DFT results

[rVV10] TaZr2Se6 [P-3m1]: V/N = 24.9 A^3/atom
[DFT-r2SCAN] orthorhombic ScGaAl2N4 [Pmm2], ε_biax = -1% in the (001) plane: V/N = 11.5 A^3/atom
[DFT-r2SCAN] NiO2F [C2221]: V/N = 9.3 A^3/atom
[PBEsol+D3(BJ)] Si5GeSn4 [I-4m2], at 4 GPa: V/N = 24.1 A^3/atom
[DFT-PBEsol] tetragonal B3N2P [I-4m2], ε_biax = -1.5% in the (110) plane: V/N = 7.4 A^3/atom
[MACE-MPA-0+D3(BJ) (machine-learned potential)] TiSi2C3 [I-4m2], -0.75% uniaxial strain along [001]: V/N = 11.1 A^3/atom
[DFT-r2SCAN] tetragonal TaVGe [P4/nmm]: V/N = 15.2 A^3/atom
[MS-PBEl] cubic LiMgAs [F-43m]: V/N = 19.9 A^3/atom
[DFT (LDA)] trigonal WTa2Mo6 [P-31m]: V/N = 15.5 A^3/atom
[OFR2] orthorhombic Sr2Mg2PdPtSi4 [C222], ε_biax = +2.25% in the (100) plane: V/N = 19.8 A^3/atom
[DFT-r2SCAN] tetragonal TiWZn4 [P4/mmm]: V/N = 14.5 A^3/atom
[r2SCAN+rVV10] tetragonal MgLaAgSi2 [I-4m2]: V/N = 20.2 A^3/atom